Computed values

## TiWN2 in P-6m2, #187, P-6m2 atomic arrangement with 25% mixed pairs
LDA results
remark: doubtful: it includes the strain energy of another functional's geometry
relative energy vs. the P-6m2 ordering with 8% heteroatomic pairs: -177.2 meV per atom